First-principles data

We ran HSE03 on Mo3TiC2Ge2 (P3m1, #156) and found that its calculated energy band gap is 0.00 eV.
We ran HSE06 on geikielite (magnesium titanium trioxide) and found that its calculated energy band gap is 5.30 eV. As measured, it has a band gap of 3.7 eV (298 K).
When Hf2ZnN (P63/mmc) (at 6 GPa) is calculated with LDA, the calculated energy band gap is 0.00 eV.
When the strontium lead chloride SrPbCl4 (R-3m, #166) (1/1 superlattice) is calculated with HSE06, the calculated energy band gap is 5.35 eV.